monoclinic Mn3As2 (#12), (20-1)-oriented surface, top layer a half layer of Mn, then MnAs / r²SCAN / outward displacement of the outermost Mn atoms relative to the slab centre: -0.85 Å
monoclinic K4Mo2O6S2·3H2O (#15), (10-1)-oriented surface, top layer a half layer of O, then a half layer of H, a half layer of O, O, H, a half layer of H, MoO, H, a half layer of O and K / r²SCAN / outward displacement of the outermost O atoms relative to the slab centre: -0.14 Å
Cu2FeSiS4 (Pmn21), (120) surface, ending in CuS over SiS and CuS / r²SCAN / outward displacement of the outermost Cu atoms relative to the slab centre: -0.47 Å / outward displacement of the outermost S atoms relative to the slab centre: 0.24 Å
SrRh2Ge2 (I4/mmm), (001) surface, ending in half a plane of Sr over Ge / r²SCAN / outward displacement of the outermost Sr atoms relative to the slab centre: -0.27 Å